Simulation summary

Task: estimate the GW (G0W0 from r2SCAN) result for PtTi4S10 [C2/m].
Answer: calculated band gap 0.94 eV

Q: What does mBEEF give for PdZrSi [Pnma] ((001) plane strained biaxially by +4.5%)?
A: The calculated band gap is 0.00 eV.

Q: What does DFT-HSE06 give for Cs4CdZnGe2 [C2/m] (-3% biaxial strain in the (001) plane)?
A: The calculated band gap is 0.91 eV.

Q: What does HSE06+D3(BJ) give for GeBi6Te10 [R-3m]?
A: The calculated band gap is 0.95 eV.

Q: What does DFT-HSE06 give for Hg7S3Te4 [R3m]?
A: The calculated band gap is 0.00 eV.

Task: estimate the GW (G0W0 from r2SCAN) result for AlBiPAs [Cm].
Answer: calculated band gap 0.46 eV

Q: What does DFT-PBEsol give for BAl4N2P3 [I-4m2]?
A: The calculated band gap is 0.00 eV.

Q: What does DFT-HSE06 give for AuAgGeO2 [C2/c] (with the lattice vectors of AgAuSnO2)?
A: The calculated band gap is 2.40 eV.

Task: estimate the HSE06+D3 result for BiN2F5 [Immm] ((100) plane strained biaxially by +3%).
Answer: calculated band gap 4.50 eV

Task: estimate the HSE06+D3 result for C5H12O4 [I-4] (at 2 GPa).
Answer: calculated band gap 6.94 eV

Q: What does DFT-PBEsol give for LaF3 [P63/m]?
A: The calculated band gap is 6.59 eV.
When LaF3 (P-3c1) is measured, the band gap is 9.7 eV.

Q: What does DFT-HSE06 give for LiGeBiSe3 [P3m1] (P3m1 order with 33% unlike pairs)?
A: The calculated band gap is 1.37 eV.

Task: estimate the DD-PBE0 result for Al4GaN5 [Imm2].
Answer: calculated band gap 4.78 eV

Q: What does DFT-PBEsol give for Pb4SSe2Te [R-3m] (R3m order with 40% unlike pairs)?
A: The calculated band gap is 0.29 eV.

Task: estimate the DFT-HSE06 result for Sn3Pd7 [C2/m] ((001) plane strained biaxially by +2%).
Answer: calculated band gap 0.00 eV

Q: What does SCAN give for Ag5Sn [R32]?
A: The calculated band gap is 0.00 eV.

Q: What does DD-PBE0 give for Hf2PbBaO6 [Fm-3m]?
A: The calculated band gap is 4.69 eV.

Q: What does GW (G0W0 from HSE06) give for MgZn3Se4 [P-43m]?
A: The calculated band gap is 3.18 eV.

Task: estimate the GW (G0W0 from r2SCAN) result for C10HgMn2O10 [P-1] (+4.5% biaxial strain parallel to (010), zero out-of-plane strain).
Answer: calculated band gap 4.62 eV

Task: estimate the optB88-vdW result for Mn2NbTe6 [C2/m] ((010) plane strained biaxially by +1.6%).
Answer: calculated band gap 0.00 eV

Q: What does DFT-PBEsol give for NiMnBaP2 [I-4m2] (shear strain of +3% between the [001] and [100] directions)?
A: The calculated band gap is 0.00 eV.

Task: estimate the optPBE-vdW result for MnPb2 [I4/mcm] (remark: not the ground state).
Answer: calculated band gap 0.00 eV

Q: What does DFT-PBEsol give for Lu2AsTe [P3m1]?
A: The calculated band gap is 0.00 eV.

Q: What does HSE03 give for GdPd2Si2 [I4/mmm] (-3% uniaxial strain along [001])?
A: The calculated band gap is 0.00 eV.

Q: What does PBEsol+U give for ZnTiH6 [Fm-3m] (remark: doubtful: so small a gap may close between the k-points)?
A: The calculated band gap is 0.09 eV.

Q: What does DFT-PBEsol give for AlV2B2 [Cmmm]?
A: The calculated band gap is 0.00 eV.

Task: estimate the mTASK result for SnPb2CdTe3S [Pm].
Answer: calculated band gap 0.20 eV

Q: What does mBJ give for silver bifluoride (AgHF2) [P63/mmc]?
A: The calculated band gap is 4.92 eV.

Q: What does HSE06+D3 give for In4Ga2Te3Se3 [P3m1] (+2.4% biaxial strain in the (0001) plane)?
A: The calculated band gap is 0.53 eV.

Q: What does r2SCAN+D3(BJ) give for C4H6O2Se2 [P-1] (on the lattice of C4H6O2S2)?
A: The calculated band gap is 1.93 eV.

Q: What does sX-LDA give for AgAuN2O6 [P2] (at 8 GPa)?
A: The calculated band gap is 2.66 eV.

Q: What does DFT-HSE06 give for Ni2MoCrTi4 [P4/mmm]?
A: The calculated band gap is 0.00 eV.